Computed values

[DFT-PBEsol] vanadium oxide V2O3 (No. 148), (11-20) surface, t_film = 4.8 Å: net spin moment = 0.40 μ_B/atom
[DFT-r2SCAN] Ga5As4Sb (I-4m2), neutral Ga vacancy (site 3 of 3), 30-atom cell: mean radial displacement of the defect's first coordination shell (positive outward) = -0.317 angstrom, largest displacement magnitude among host-lattice atoms = 0.482 angstrom